First-principles data

An ordered monolayer of the carboxylic acid C13H26O2 (R-COOH → RCOO* + ½ H2, R = dodecyl) on bare Cu(100) (3.94 molecules per nm², 1 per cell) was studied in BEEF-vdW on rev-vdW-DF2 geometries (remark: this kind of calculation missed its lab check; such changes were mostly too negative), where its Φ$_{coated}$ − Φ$_{uncoated}$ equals -0.73 eV.
Within r2SCAN+rVV10 on rev-vdW-DF2 geometries, an ordered monolayer of the phosphonic acid C2H7O3P (R-PO(OH)2 → RPO3H* + ½ H2, R = ethyl) on clean W(110) (4.04 molecules per nm², 2 per cell) (remark: this kind of calculation missed its lab check; such changes were mostly too negative) is found to have a Φ$_{coated}$ − Φ$_{uncoated}$ of -3.12 eV.
Within BEEF-vdW on rev-vdW-DF2 geometries, an ordered monolayer of the carboxylic acid C11H5F17O2 (R-COOH → RCOO* + ½ H2, R = 1H,1H,2H,2H-perfluorodecyl) on bare Mo(110) (3.58 molecules per nm², 1 per cell) (remark: this kind of calculation missed its lab check; such changes were mostly too negative; a carboxylate has bent over, and binds through its carbon too) is found to have a Φ$_{coated}$ − Φ$_{uncoated}$ of 0.93 eV.
Within BEEF-vdW on rev-vdW-DF2 geometries, an ordered monolayer of the thiol C4H10S (R-SH → RS* + H*, R = butyl, H* on a surface anion) on bare ($\bar{1}$11) surface of the monoclinic polymorph of HfO$_2$ (4.58 molecules per nm², 2 per cell) (remark: this kind of calculation missed its lab check; such changes were mostly too negative; protons moved, so the layer isn't quite the equation's product) is found to have a surface-dipole contribution to the work function change on coating (vacuum-level step, no band bending) of -0.68 eV.